{"compound": "TlSe-type TlInTe2", "space_group": "I4/mcm", "method": "PBEsol", "formation enthalpy [eV per atom]": -0.3}
{"compound": "La2SeF2Cl2", "space_group": "R-3m", "system": "sheet, 1L", "method": "HISS", "ionisation energy [eV]": 7.7}
{"compound": "Pt4Si(100) surface", "space_group": "P4/nmm", "system": "5.9-Å-thick slab", "method": "PBEsol", "calculated band gap Eg [eV]": 0.0}
{"compound": "BaSrPBr", "space_group": "R3m", "method": "PBEsol", "formation enthalpy [eV per atom]": -1.6}
{"compound": "ordered BaSn0.75Ge2.25", "space_group": "Cm", "method": "MACE-MPA-0 (machine-learned potential)", "mean atomic volume [Å³/atom]": 27}
{"compound": "MoRuNi(010) surface", "space_group": "P21/m", "system": "8.4-Å-thick slab", "method": "r2SCAN+rVV10", "workfunction [eV]": 4.9}
{"compound": "Ca5Mg4Al", "space_group": "P4/mmm", "system": "(101) surface, 7.6 Å film", "method": "HSE06", "remark": "doubtful: it includes the strain energy of another functional's geometry", "E_surf [J m-2]": 0.7}
{"compound": "AgZnGaS3(010) surface", "space_group": "Cm", "system": "7.6-Å-thick slab", "method": "SevenNet-0 (machine-learned potential)", "E_surf [J m-2]": 0.3}
{"compound": "MgLa2TiO6", "space_group": "P21/c", "system": "Y substituting for La, 1 in 8", "method": "r2SCANh", "remark": "doubtful: the cell isn't fully relaxed", "calculated largest Eg near the Fermi energy [eV]": 4.662, "calculated highest occupied to lowest unoccupied eigenvalue gap [eV]": 4.662}
{"compound": "VP2S6", "space_group": "R3", "system": "sheet, 2L", "method": "PET-OMat-S+D3(BJ) (machine-learned potential)", "energy of cleavage [J m-2]": 0.4}
{"compound": "Au8In", "space_group": "I4/mmm", "method": "HSE06", "DOS within ~0.4 eV of EF [states/eV per atom]": 0.263}
{"compound": "Ag2Te3Mo3O16", "space_group": "C2", "system": "neutral oxygen vacancy defect (site 6 of 8), simulation box of 24 atoms", "method": "r2SCAN", "mean outward relaxation of the nearest neighbours around the defect [Å]": 0.328, "displacement d_max of the most displaced host atom [Å]": 1.012}
{"compound": "MgHgZnS3", "space_group": "C2", "method": "MN15", "calculated largest Eg near the Fermi energy [eV]": 3.648, "calculated highest occupied to lowest unoccupied eigenvalue gap [eV]": 3.648}
{"compound": "V12GeAs3", "space_group": "Fm-3", "method": "PBEsol", "formation enthalpy [eV per atom]": -0.5}
{"compound": "IrAg2CuAl4", "space_group": "P3m1", "system": "gold dopant on an iridium site, sublattice concentration 1/4", "method": "r2SCAN", "substitutional energy [eV]": 1.0}
{"compound": "Ca2Cu4Zn3Al", "space_group": "P-4m2", "system": "neutral Ca vacancy, 30-atom cell", "method": "r2SCAN+D3(BJ)", "DOS within ~0.4 eV of EF [states/eV per atom]": 0.410}